Task: estimate the PBEsol ΔSCF on r²SCAN+rVV10 geometries result for a surface O atom (bonded to Si, and to Hf of the adsorbate; 0.4 Å below the adsorbate-free surface's top heavy atom) beside the adsorbed product of the step O-Hf(NEtMe)3* + H → O-Hf(NEtMe)2(NMeCHMe)* + H2 (earlier: Hf(NEtMe)4 binds at O-H and loses NEtMe as HNEtMe) on α-cristobalite SiO2(101) with 4.9 single silanols per nm² (coverage 0.61 per nm²) (remark: its lab check passed, but had no case like this; the product may have lower forms).
Answer: E_B(O 1s) (adsorbate-free surface E_vac = 0, calibrated to one experimental line) 536.32 eV and XPS chemical shift of O 1s from the substrate component -1.62 eV